Computed values

Within r²SCAN+rVV10, Ni substituting for Pd in BaCa<sub>3</sub>Pd (#221) (1/8 substitution) is found to have a substitution energy of 1.53 eV.
Bi substituting for Ge in Ca<sub>4</sub>Ag<sub>3</sub>Ge (#166) (1/4 substitution) was studied in r²SCAN+SOC, where its substitution energy equals -0.42 eV.
Within SOGGA, Ga substituting for Si (site 2 of 2) in MgHgSi<sub>2</sub>As<sub>4</sub> (#82) (1/16 substitution) is found to have a substitution energy of 0.35 eV.
Within HSE06, As substituting for Se (next to 1 Cd and 3 Hg) in Cd<sub>2</sub>Hg<sub>2</sub>Se<sub>3</sub>Te (#156) (1/12 substitution) is found to have a substitution energy of 1.66 eV.
Ge substituting for C in CdCN<sub>2</sub> (#166) (1/16 substitution) was studied in r2SCAN, where its substitution energy equals 3.20 eV.
Within r2SCAN, In substituting for Ta in LaTaO<sub>4</sub> (#36) (1/4 substitution) is found to have a substitution energy of 9.33 eV.
Within LDA, Nb substituting for Sc (site 1 of 2) in Sc<sub>4</sub>InSnC<sub>2</sub> (#187) (1/16 substitution) (remark: doubtful: it includes the strain energy of another functional's geometry) is found to have a substitution energy of 0.00 eV.
Within r²SCAN+SOC, I substituting for Br in RbKPdBr<sub>4</sub> (#47) (1/16 substitution) is found to have a substitution energy of 0.46 eV.
Ge substituting for Al (site 3 of 3) in SrAl<sub>12</sub> (#12) (1/24 substitution) was studied in HSE06, where its substitution energy equals 0.24 eV.
Within r²SCAN+D3(BJ), Te substituting for Se (site 3 of 4) in Nb<sub>2</sub>WReSe<sub>8</sub> (#25) (1/16 substitution) (remark: doubtful) is found to have a substitution energy of 0.54 eV.
Au substituting for Cu (5-fold site) in Sr<sub>2</sub>AgCu<sub>3</sub>P<sub>4</sub> (#21) (1/9 substitution) was studied in BEEF-vdW, where its substitution energy equals 0.39 eV.
Mn substituting for Mo (site 2 of 2) in β-MgMoO<sub>4</sub> (#12) (1/4 substitution) was studied in SOGGA11, where its substitution energy equals 3.70 eV.
Te substituting for Zn in orthorhombic Cu<sub>2</sub>ZnSiS<sub>4</sub> (1/4 substitution) was studied in LDA (remark: doubtful: it includes the strain energy of another functional's geometry), where its substitution energy equals 3.36 eV.
Sb substituting for As in Ge<sub>2</sub>As<sub>2</sub>Te<sub>5</sub> (#164) (1/8 substitution) was studied in r²SCAN+rVV10, where its substitution energy equals -0.27 eV.
Within vdW-DF-C09, Co substituting for Mn (4-fold site) in cubic quadruple perovskite LaMn<sub>7</sub>O<sub>12</sub> (1/14 substitution) (remark: doubtful: it includes the strain energy of another functional's geometry) is found to have a substitution energy of 1.74 eV.
Within LDA, As substituting for Se in PbSe<sub>2</sub> (#140) (1/16 substitution) (remark: doubtful) is found to have a substitution energy of 0.55 eV.
Se substituting for P (site 1 of 2) in AlB3P2As2 (P3m1) (1 in 8) was studied in LDA (remark: doubtful: it includes the strain energy of another functional's geometry), where its substitution energy equals 1.72 eV.
Within r²SCAN+rVV10, Mo substituting for Ti (site 1 of 3) in HfTi<sub>3</sub>C<sub>2</sub>N<sub>2</sub> (#99) (1/12 substitution) is found to have a substitution energy of 3.14 eV.
Within HSE06, Br substituting for Te in La2BiTe (R-3m) (1 in 7) is found to have a substitution energy of 0.76 eV.
Within SCAN+rVV10, Cu substituting for In in WZ InAs (1/18 substitution) (remark: doubtful: it includes the strain energy of another functional's geometry) is found to have a substitution energy of 1.71 eV.
Within r2SCAN, Sb substituting for Ru in B2 RuAl (1/16 substitution) is found to have a substitution energy of 1.54 eV.
Within HSE06, Ti substituting for Sc in SrScSb (#129) (1/8 substitution) (remark: doubtful: the cells may be in different spin or electronic states, so their differences needn't come from the stated change) is found to have a substitution energy of -0.01 eV.
Re substituting for W in WAl5 (P6322) (1 in 6) was studied in r2SCAN, where its substitution energy equals -0.38 eV.
Within SOGGA, Cl substituting for Se (site 3 of 4) in MgPb<sub>2</sub>Se<sub>3</sub> (#164) (1/18 substitution) (remark: doubtful: it includes the strain energy of another functional's geometry) is found to have a substitution energy of -0.27 eV.